formula  case  functional  remark  result
reaction SiH2Br* → SiH2* + Br* on C54-TiSi2(131)  -  non-spin-polarized r2SCAN+rVV10//rev-vdW-DF2 in VASP  the same calculation in rev-vdW-DF2 missed its lab check; these minima needn't be the lowest  Ea,fwd (from the adjacent pre-TS minimum) 0.026 eV; transition-state energy relative to the local minimum just after it on the reaction path 0.499 eV
gaseous P(NMe2)  name: (dimethylamido)phosphorus  ωB97M-V without VV10//ωB97X-D3(BJ)  not checked against measurements  mean static electronic polarizability volume α′ 10.1 Å³
ClF adsorbed on hydroxylated α-Al2O3(0001), with 15.3 bridging OH per nm²  coverage 0.73 per nm², intact  r2SCAN+rVV10  -  minimum Cl-O distance between adsorbate Cl and surface O 2.13 Å; shortest O-H···Cl hydrogen bond length, from surface H to acceptor Cl 2.50 Å; largest change in Cl–F bond distance upon adsorption 0.100 Å
nitrogen substituting for oxygen in amorphous indium gallium zinc oxide (In:Ga:Zn = 4:1:1)  O site, original bond lengths Ga–O 1.98 Å, Zn–O 2.05 Å, In–O 2.11 and 2.21 Å  HISS  a learned potential made the glass; not checked against measurements, and a related check on crystals missed; a single hole may be bound too weakly; one site in one model; may include the glass's own relaxation; includes a lasting rearrangement of the glass  effective correlation energy U -0.95 eV